Computed values

| Crystal | Space group | Method | Distance to the next valence band [eV] |
|---|---|---|---|
| HgCdTe2 | P3m1 | r2SCAN+rVV10 | 0.00 |
| C24H21F2NO3 | P1 | r2SCAN+rVV10 | 0.24 |
| RbCaCdCl5 | C2/c | r2SCAN+rVV10 | 0.00 |
| C14H12ClIN2O3 | P-1 | r2SCAN+rVV10 | 0.06 |